Simulation summary

compound & symmetry & theory & elastic stiffness c44 [GPa] & Poisson's ratio (Hill) & polycrystalline longitudinal sound velocity [km s⁻¹] & aggregate shear-wave velocity V$_{S}$ [km s⁻¹] & θ$_{D}$^el [K] \\
\hline
SrYZn2Ga2 & P-3m1 & SevenNet-l3i5 (machine-learned potential) & 18.87 & 0.309 & 3.793 & 1.994 & 234.0 \\